Computed values

At the r2SCAN ΔSCF level, a Ga atom (with a share of the trapped electrons; neighbours O at 1.88, 1.91 and 2.06 Å; nearest metal In at 2.65 Å; 1.59 Å from the defect) at an O vacancy with one H 2.9 Å away (charge -1; as H on metal; the missing O was bonded to 2 In, 1 Ga and 1 Zn; the metals nearest to the vacant site are Ga at 1.6 Å, In at 1.9 Å, Zn at 2.3 Å, In at 2.3 Å and Zn at 3.0 Å) in amorphous In-Ga-Zn oxide (In:Ga:Zn = 2:1:1) (remark: not checked against measurements; a learned potential made the glass; it may ionize in a larger cell; metals trap two of the electrons, and in HSE06 such forms are almost never as stable as charge +1; without the cell's charged background, about 0.2 eV higher per unit of positive charge) shows a Ga 2p chemical shift in binding energy, referenced to the average of all Ga sites in the defect-free film of -0.40 eV.
According to r2SCAN ΔSCF, the nearest metal to an H on metal at interstitial H (charge -1) in amorphous indium gallium oxide with an atomic In:Ga ratio of 1:5 (remark: not checked against measurements; a learned potential made the glass; without the cell's charged background, about 0.2 eV higher per unit of positive charge; some sites include a lasting rearrangement of the glass; most sites probably have a lower form) has a mean Ga 2p core-level binding-energy shift over 29 Ga sites (relative to the Ga mean in the defect-free film) of -0.30 eV, a lowest Ga 2p binding energy shift among 29 Ga sites with respect to the Ga average in the defect-free film of -0.64 eV, a ΔBE(Ga 2p) relative to the Ga mean in the defect-free film (max of 29 Ga sites) of 0.24 eV, a mean core-level binding-energy shift ΔEB of Ga 2p (14 sites bonded to 3 O and 1 H, zero at the Ga average of the defect-free film) of -0.25 eV, a mean core-level binding-energy shift ΔEB of Ga 2p (11 sites bonded to 4 O and 1 H, zero at the Ga average of the defect-free film) of -0.35 eV and a mean core-level binding-energy shift ΔEB of Ga 2p (4 sites bonded to 5 O and 1 H, zero at the Ga average of the defect-free film) of -0.35 eV.
At the r2SCAN ΔSCF level, a metal with a share of the trapped electrons at an O vacancy holding one H (charge -1; with two electrons trapped on metals) in InGaZnO4 with an amorphous structure (remark: not checked against measurements; a learned potential made the glass; without the cell's charged background, about 0.2 eV higher per unit of positive charge; some sites may ionize in a larger cell; some sites aren't minima in HSE06; some sites include a lasting rearrangement of the glass; most sites are probably less stable than at charge +1) shows a mean Ga 2p core-level binding-energy shift over 36 Ga sites (relative to the Ga mean in the defect-free film) of -0.57 eV, a lowest Ga 2p binding energy shift among 36 Ga sites with respect to the Ga average in the defect-free film of -1.14 eV and a ΔBE(Ga 2p) relative to the Ga mean in the defect-free film (max of 36 Ga sites) of -0.01 eV.
According to HSE06 ΔSCF, a Ga atom (bonded to 4 O at 1.79 to 1.88 Å; 3.1 Å from the defect's centre; 0.3 Å into the amorphous InGaZnO4 from the interface) at an O vacancy with added H (charge +3; 2.1 Å into the amorphous InGaZnO4 from the interface) in a stack of bilayer of a-Al2O3 on top of a-InGaZnO4 (remark: atoms' shifts narrowly missed their lab check; one small model of the interface; includes a wider rearrangement of the stack; an unsure alignment; atoms move off their sites; the passivant doesn't stay bonded at the defect) has a defect-induced shift in the Ga 2p binding energy of the same atom of 0.65 eV.
According to HSE06 ΔSCF, a Ga atom (bonded to 1 O at 1.93 Å and 3 N at 1.94 to 1.95 Å; bonded to the added O; 1.6 Å into the Al0.25Ga0.75N from the interface at the N face (000-1) of Al0.25Ga0.75N) at an N dangling bond (backed by three Ga) with O in place of the N (charge 0; 1.2 Å into the Al0.25Ga0.75N from the interface at the N face (000-1) of Al0.25Ga0.75N) in a stack of Al2O3 on Al0.25Ga0.75N(0001) (remark: atoms' shifts narrowly missed their lab check; one small model of the interface; the glass has partly ordered) has a defect-induced shift in the Ga 2p binding energy of the same atom of 0.19 eV.
At the r2SCAN ΔSCF level, a Ga atom (with a share of the trapped electrons; neighbours O at 1.92, 1.92 and 1.99 Å; nearest metal Zn at 2.44 Å; 1.73 Å from the defect) at an O vacancy holding one H (charge -1; as H on metal; the missing O was bonded to 2 In and 1 Ga; nearest metals Zn at 1.6 Å, Ga at 1.7 Å, In at 2.3 Å, In at 2.5 Å and In at 3.7 Å) in amorphous indium gallium zinc oxide with an atomic ratio of In:Ga:Zn = 1:2:1 (remark: not checked against measurements; a learned potential made the glass; metals trap two of the electrons, and in HSE06 such forms are almost never as stable as charge +1; without the cell's charged background, about 0.2 eV higher per unit of positive charge) shows a Ga 2p chemical shift in binding energy, referenced to the average of all Ga sites in the defect-free film of -0.68 eV.
At the LAK ΔSCF on r2SCAN geometries level, a Ga atom (neighbours O at 1.86, 1.88, 2.00 and 2.01 Å; H at 1.90 Å; nearest metal In at 3.17 Å; 1.9 Å from the defect) at an O vacancy holding one H (charge +1; as H on metal; the missing O was bonded to 2 In and 1 Ga; nearest metals Ga at 2.0 Å, In at 2.1 Å, In at 2.2 Å, In at 3.4 Å and In at 3.6 Å) in amorphous In-Ga oxide (In:Ga = 2:1) (remark: not checked against measurements; a learned potential made the glass; includes a lasting rearrangement of the glass; without the cell's charged background, about 0.2 eV higher per unit of positive charge) shows a Ga 2p chemical shift in binding energy, referenced to the average of all Ga sites in the defect-free film of 0.47 eV.
At the LAK ΔSCF on r2SCAN geometries level, a Ga atom (neighbours O at 1.87, 1.92, 2.13 and 2.18 Å; H at 1.55 Å; nearest metal Ga at 2.87 Å; 1.55 Å from the defect) at an O vacancy holding one H (charge +1; as H on metal; the missing O was bonded to 2 In and 1 Ga; nearest metals Ga at 1.9 Å, In at 2.7 Å, Ga at 3.0 Å, Ga at 3.2 Å and In at 3.2 Å) in amorphous In-Ga oxide (In:Ga = 1:2) (remark: not checked against measurements; a learned potential made the glass; without the cell's charged background, about 0.2 eV higher per unit of positive charge) shows a Ga 2p chemical shift in binding energy, referenced to the average of all Ga sites in the defect-free film of 0.16 eV.
At the PBEsol ΔSCF on r2SCAN geometries level, the Ga_As–N_As center in ZB GaAs (charge -2, atom: Ga with 4 Ga at 2.36 to 2.40 Å, part of the defect) (remark: such values missed their lab check, which had only other elements; one k-point can split like atoms by about 0.3 eV) shows a ΔEB(Ga 2p) relative to the perfect crystal of -1.91 eV.
According to r2SCAN ΔSCF, a Ga atom (with a share of the trapped electrons; neighbours O at 1.87, 1.97 and 2.02 Å; nearest metal Ga at 2.54 Å; 1.78 Å from the defect) at an O vacancy holding one H (charge -1; as H on metal; the missing O was bonded to 2 Ga and 1 Zn; nearest metals Ga at 1.4 Å, Ga at 1.8 Å, Zn at 2.8 Å, Ga at 3.2 Å and Ga at 3.3 Å) in amorphous Ga-Zn oxide (Ga:Zn = 5:1) (remark: not checked against measurements; a learned potential made the glass; metals trap two of the electrons; without the cell's charged background, about 0.2 eV higher per unit of positive charge) has a Ga 2p chemical shift in binding energy, referenced to the average of all Ga sites in the defect-free film of -0.45 eV.
According to HSE06 ΔSCF, a Ga atom (bonded to 3 N at 1.87 to 1.88 Å and 1 H at 1.93 Å; bonded to the added H; 3.3 Å into the GaN from the interface at the N face (000-1) of GaN) at interstitial H (charge +1; 5.2 Å into the GaN from the interface at the N face (000-1) of GaN) in a stack of Si3N4/GaN structure with polar interfaces (remark: atoms' shifts narrowly missed their lab check; one small model of the interface) has a Ga 2p XPS chemical shift relative to the average binding energy inside defect-free GaN of 1.43 eV.
At the r2SCAN ΔSCF on HSE06 geometries level, a Ga atom (bonded to 3 N at 1.86 Å; 2.4 Å from the defect's centre; 3.2 Å into the GaN from the interface at the Ga face (0001) of GaN) at an N vacancy (charge +3; 3.9 Å into the GaN from the interface at the Ga face (0001) of GaN) in a stack of SiO2/GaN structure with polar interfaces (remark: atoms' shifts narrowly missed their lab check; one small model of the interface; an unsure alignment; a final state kept from drawing electrons into an empty level) shows a defect-induced shift in the Ga 2p binding energy of the same atom of 1.90 eV.
According to HSE06 ΔSCF on r2SCAN geometries, a Ga atom (with a share of the trapped electrons; neighbours O at 1.87, 1.90 and 1.97 Å; nearest metal Ga at 2.49 Å; 1.63 Å from the defect) at an O vacancy (charge 0; the missing O was bonded to 2 Ga; nearest metals Ga at 1.4 Å, Ga at 1.6 Å, Ga at 2.7 Å, Ga at 3.6 Å and Ga at 3.6 Å) in amorphous Ga2O3 (remark: not checked against measurements; a learned potential made the glass) has a Ga 2p chemical shift in binding energy, referenced to the average of all Ga sites in the defect-free film of -0.33 eV.
At the PBEsol ΔSCF on r2SCAN geometries level, Cd on Ga's site next to Te on P's site in zinc-blende GaP [F-43m] (charge 0, atom: Ga with 3 P at 2.33 to 2.34 Å and 1 Te at 2.60 Å, 2.6 Å from the defect) (remark: such values missed their lab check, which had only other elements; one k-point can split like atoms by about 0.3 eV) shows a ΔEB(Ga 2p) relative to the perfect crystal of 0.20 eV.
At the HSE06 ΔSCF on r2SCAN geometries level, a Ga atom (neighbours O at 1.85, 1.87 and 1.88 Å; H at 1.64 Å; nearest metal Zn at 3.07 Å; 1.64 Å from the defect) at an O vacancy holding one H (charge +1; as H on metal; the missing O was bonded to 1 Ga and 3 Zn; nearest metals Ga at 1.8 Å, Zn at 2.0 Å, Zn at 2.3 Å, Zn at 2.8 Å and Ga at 3.4 Å) in amorphous In-Ga-Zn oxide (In:Ga:Zn = 1:3:6) (remark: not checked against measurements; a learned potential made the glass; without the cell's charged background, about 0.2 eV higher per unit of positive charge) shows a Ga 2p chemical shift in binding energy, referenced to the average of all Ga sites in the defect-free film of 0.25 eV.
At the HSE06 ΔSCF level, a Ga atom (bonded to 4 N at 1.94 to 1.96 Å; 3.4 Å from the defect's centre; 1.6 Å into the GaN from the interface at the N face (000-1) of GaN) at interstitial H (charge +1; 2.8 Å into the GaN from the interface at the N face (000-1) of GaN) in a stack of pseudomorphic Al0.25Ga0.75N on GaN(0001) (remark: atoms' shifts narrowly missed their lab check; one small model of the interface; the alloy is an ordered stand-in) shows a defect-induced shift in the Ga 2p binding energy of the same atom of 0.37 eV.
At the PBEsol ΔSCF on HSE06 geometries level, a Ga atom (bonded to 4 N at 1.86 to 1.98 Å; 1.9 Å from the defect's centre; 1.7 Å into the GaN from the interface at the N face (000-1) of GaN) at an N dangling bond (backed by three Ga) (charge -1; 1.1 Å into the GaN from the interface at the N face (000-1) of GaN) in a stack of Al2SiO5/GaN(0001) interface (remark: atoms' shifts narrowly missed their lab check; one small model of the interface) shows a Ga 2p XPS chemical shift relative to the average binding energy inside defect-free GaN of -0.72 eV, a Ga 2p initial-state shift with respect to the average binding energy in the interior of the GaN without the defect of -0.78 eV and a final-state contribution to the Ga 2p binding-energy shift relative to the mean line inside defect-free GaN of 0.06 eV.
According to r2SCAN ΔSCF, a Ga atom (with a share of the trapped electrons; neighbours O at 1.88, 1.90 and 1.91 Å; nearest metal Ga at 2.41 Å; 4.21 Å from the defect) at interstitial H (charge -1; as a hydroxyl; nearest metals Zn at 2.2 Å, Zn at 2.5 Å, Ga at 2.7 Å, Ga at 2.8 Å and Ga at 3.0 Å) in amorphous gallium zinc oxide with an atomic Ga:Zn ratio of 1:1 (remark: not checked against measurements; a learned potential made the glass; metals trap two of the electrons; without the cell's charged background, about 0.2 eV higher per unit of positive charge) has a Ga 2p chemical shift in binding energy, referenced to the average of all Ga sites in the defect-free film of -0.80 eV.
At the HSE06 ΔSCF on r2SCAN geometries level, the nearest metal to an H on metal at an O vacancy holding one H (charge -1; with two electrons trapped on metals) in amorphous gallium zinc oxide with an atomic Ga:Zn ratio of 2:1 (remark: not checked against measurements; a learned potential made the glass; without the cell's charged background, about 0.2 eV higher per unit of positive charge; some sites may ionize in a larger cell; some sites include a lasting rearrangement of the glass) shows a mean Ga 2p core-level binding-energy shift over 20 Ga sites (relative to the Ga mean in the defect-free film) of -0.23 eV, a lowest Ga 2p binding energy shift among 20 Ga sites with respect to the Ga average in the defect-free film of -0.89 eV, a ΔBE(Ga 2p) relative to the Ga mean in the defect-free film (max of 20 Ga sites) of 0.51 eV, a mean core-level binding-energy shift ΔEB of Ga 2p (11 sites bonded to 3 O and 1 H, zero at the Ga average of the defect-free film) of -0.20 eV and a mean core-level binding-energy shift ΔEB of Ga 2p (9 sites bonded to 4 O and 1 H, zero at the Ga average of the defect-free film) of -0.27 eV.
At the r2SCAN ΔSCF on HSE06 geometries level, a Ga atom (bonded to 3 O at 1.83 to 1.94 Å and 1 In at 2.64 Å; 2.3 Å from the defect's centre; 6.8 Å into the amorphous InGaZnO4 from the other interface) at an O vacancy with added 2 H (charge +2; 5.1 Å into the amorphous InGaZnO4 from the interface) in a stack of bilayer of a-HfO2 on top of a-InGaZnO4 (remark: atoms' shifts narrowly missed their lab check; one small model of the interface; includes a wider rearrangement of the stack; the passivant doesn't stay bonded at the defect) shows a ΔEB(Ga 2p) referenced to the average line position inside the a-InGaZnO4 layer without the defect of 0.17 eV.
According to HSE06 ΔSCF on r2SCAN geometries, a random atom in amorphous indium gallium zinc oxide with an atomic ratio of In:Ga:Zn = 2:1:2 (without defects) (remark: not checked against measurements; a learned potential made the glass) has a site-averaged Ga 2p CLS (14 sites, site BE minus mean Ga BE in the defect-free film) of -0.05 eV, a XPS binding-energy shift of Ga 2p from the gallium average in the defect-free film (lowest value among 14 sites) of -0.41 eV, a highest of 14 site-resolved gallium 2p binding-energy shifts, with the gallium mean in the defect-free film taken as zero of 0.30 eV, an intersite spread in the chemical shift of the Ga 2p photoelectron binding energy (1σ, 14 sites) of 0.20 eV, a mean shift in Ga 2p core-electron binding energy (ΔCEBE) across the 10 sites whose first coordination shell is 4 O, measured from the Ga average in the defect-free film of -0.01 eV and a mean shift in Ga 2p core-electron binding energy (ΔCEBE) across the 4 sites whose first coordination shell is 5 O, measured from the Ga average in the defect-free film of -0.14 eV.
At the r2SCAN ΔSCF level, a Ga atom (with a share of the trapped electrons; neighbours O at 1.87, 1.89 and 2.09 Å; nearest metal Zn at 2.47 Å; 1.49 Å from the defect) at an O vacancy (charge 0; the missing O was bonded to 1 In, 2 Ga and 1 Zn; nearest metals Ga at 1.5 Å, Zn at 1.7 Å, Ga at 2.3 Å, In at 2.3 Å and Ga at 3.5 Å) in amorphous In-Ga-Zn oxide (In:Ga:Zn = 1:4:1) (remark: not checked against measurements; a learned potential made the glass) shows a Ga 2p chemical shift in binding energy, referenced to the average of all Ga sites in the defect-free film of -0.67 eV.
According to HSE06 ΔSCF on r2SCAN geometries, a Ga atom (neighbours O at 1.88, 1.99, 2.03 and 2.06 Å; H at 1.58 Å; nearest metal Zn at 2.92 Å; 1.58 Å from the defect) at an O vacancy holding one H (charge +1; as H on metal; the missing O was bonded to 1 In and 2 Ga; nearest metals Ga at 1.9 Å, Ga at 2.2 Å, In at 2.8 Å, In at 3.4 Å and In at 3.5 Å) in amorphous indium gallium zinc oxide with an atomic ratio of In:Ga:Zn = 3:1:1 (remark: not checked against measurements; a learned potential made the glass; without the cell's charged background, about 0.2 eV higher per unit of positive charge) has a Ga 2p chemical shift in binding energy, referenced to the average of all Ga sites in the defect-free film of -0.39 eV.
At the LAK ΔSCF on r2SCAN geometries level, a Ga atom (neighbours O at 1.84, 1.85 and 1.86 Å; H at 1.62 Å; nearest metal Zn at 3.01 Å; 1.62 Å from the defect) at an O vacancy holding one H (charge +1; as H on metal; the missing O was bonded to 2 Ga and 1 Zn; nearest metals Ga at 1.7 Å, Zn at 2.0 Å, Ga at 2.9 Å, Zn at 3.1 Å and Ga at 3.4 Å) in amorphous gallium zinc oxide with an atomic Ga:Zn ratio of 1:5 (remark: not checked against measurements; a learned potential made the glass; without the cell's charged background, about 0.2 eV higher per unit of positive charge) shows a Ga 2p chemical shift in binding energy, referenced to the average of all Ga sites in the defect-free film of 0.44 eV.
At the r2SCAN ΔSCF level, the Ga_Ge–Va_Ge center in alpha-Ge (at the measured lattice, charge -1, atom: Ga with 3 Ge at 2.42 Å, part of the defect) (remark: such values missed their lab check, which had only other elements; the ground state's spin is unsure; one k-point can split like atoms by about 0.3 eV; less sure, as charge may have moved towards the hole) shows a Ga 2p XPS chemical shift vs. Ga on the Ge site (q = -1) of 0.49 eV and a final-state contribution to the Ga 2p core-level shift relative to Ga on the Ge site in charge state -1 of -0.11 eV.
At the HSE06 ΔSCF on r2SCAN geometries level, a Ga atom (neighbours O at 1.89, 1.91, 1.94, 1.94 and 2.19 Å; nearest metal Ga at 3.05 Å) in amorphous indium gallium zinc oxide with an atomic ratio of In:Ga:Zn = 2:3:1 (quenched structure 5, no defects) (remark: not checked against measurements; a learned potential made the glass) shows a Ga 2p chemical shift in binding energy, referenced to the average of all Ga sites in the defect-free film of 0.29 eV.
According to r2SCAN ΔSCF, a Ga atom (neighbours O at 1.84, 1.87, 1.91, 2.01 and 2.10 Å; nearest metal In at 3.04 Å; 2.38 Å from the defect) at an O vacancy (charge +2; the missing O was bonded to 3 In and 1 Ga; nearest metals In at 2.1 Å, Ga at 2.4 Å, In at 2.5 Å, In at 2.7 Å and Ga at 3.3 Å) in amorphous indium gallium oxide with an atomic In:Ga ratio of 3:1 (remark: not checked against measurements; a learned potential made the glass; without the cell's charged background, about 0.2 eV higher per unit of positive charge) has a Ga 2p chemical shift in binding energy, referenced to the average of all Ga sites in the defect-free film of 0.15 eV.
According to r2SCAN ΔSCF on HSE06 geometries, a Ga atom (bonded to 3 N at 1.88 to 1.89 Å; 2.3 Å from the defect's centre; 1.1 Å into the Al0.25Ga0.75N from the interface at the metal face (0001) of Al0.25Ga0.75N) at an N vacancy (charge +3; 1.2 Å into the amorphous Si3N4 from the interface at the metal face (0001) of Al0.25Ga0.75N) in a stack of Si3N4/Al0.25Ga0.75N structure with polar interfaces (remark: atoms' shifts narrowly missed their lab check; one small model of the interface) has a defect-induced shift in the Ga 2p binding energy of the same atom of 1.95 eV.
According to r2SCAN ΔSCF, a Ga atom (with a share of the trapped electrons; neighbours O at 1.89, 1.93 and 1.94 Å; nearest metal Zn at 2.47 Å; 1.49 Å from the defect) at an O vacancy (charge 0; the missing O was bonded to 1 Ga and 2 Zn; nearest metals Ga at 1.5 Å, Zn at 1.5 Å, Zn at 2.1 Å, Ga at 3.2 Å and Zn at 3.4 Å) in amorphous gallium zinc oxide with an atomic Ga:Zn ratio of 1:2 (remark: not checked against measurements; a learned potential made the glass) has a Ga 2p chemical shift in binding energy, referenced to the average of all Ga sites in the defect-free film of -0.08 eV.
At the r2SCAN ΔSCF on HSE06 geometries level, a Ga atom (bonded to 1 O at 1.83 Å and 2 As at 2.45 to 2.47 Å; 3.2 Å from the defect's centre; 0.6 Å into the In0.5Ga0.5As from the interface) at an O vacancy (charge 0; 0.8 Å into the amorphous Al2O3 from the interface) in a stack of Al2O3 on cation-terminated In0.5Ga0.5As(001) (remark: atoms' shifts narrowly missed their lab check; one small model of the interface; the alloy is an ordered stand-in; atoms move off their sites) shows a Ga 2p XPS chemical shift relative to the average binding energy inside defect-free In0.5Ga0.5As of 0.71 eV.
According to HSE06 ΔSCF, a Ga atom (bonded to 5 O at 1.84 to 2.07 Å; 2.3 Å from the defect's centre; 6.9 Å into the β-Ga2O3 from the other interface) at an O vacancy (charge +2; 6.0 Å into the β-Ga2O3 from the interface) in a stack of amorphous Al2O3 on β-Ga2O3(-201) (remark: atoms' shifts narrowly missed their lab check; one small model of the interface; the glass has partly ordered) has a Ga 2p CLS vs. the mean Ga 2p line in pristine β-Ga2O3 of 0.86 eV.
At the HSE06 ΔSCF on r2SCAN geometries level, a Ga atom (neighbours O at 1.81, 1.81, 1.91 and 2.00 Å; nearest metal In at 2.85 Å; 2.14 Å from the defect) at an O vacancy (charge +2; the missing O was bonded to 2 In and 1 Ga; nearest metals Ga at 2.1 Å, In at 2.4 Å, In at 2.4 Å, Zn at 2.9 Å and In at 3.5 Å) in amorphous indium gallium zinc oxide with an atomic ratio of In:Ga:Zn = 10:1:1 (remark: not checked against measurements; a learned potential made the glass; without the cell's charged background, about 0.2 eV higher per unit of positive charge) shows a Ga 2p chemical shift in binding energy, referenced to the average of all Ga sites in the defect-free film of 0.40 eV.